Simulation summary

| Crystal | Case | Method | Remark | O 1s binding energy shift without final-state effects, relative to the O average in the defect-free film [eV] | Defect-induced initial-state shift in the O 1s binding energy of the same atom [eV] |
|---|---|---|---|---|---|
| InGaZnO$_4$ in the amorphous phase | O atom (neighbours Ga at 1.93 Å (which has 5 O), Zn at 2.15 Å (4 O), In at 2.23 Å (6 O), In at 2.23 Å (4 O); 2.47 Å from the defect) at an O vacancy (charge +2; the missing O was bonded to 1 In, 1 Ga and 1 Zn; nearest metals Ga at 2.1 Å, Zn at 2.1 Å, In at 2.5 Å, Ga at 3.0 Å and Zn at 3.4 Å) | r2SCAN | not checked against measurements; a learned potential made the glass; without the cell's charged background, about 0.2 eV higher per unit of positive charge; with the core hole its sign may differ | 0.68 | 1.02 |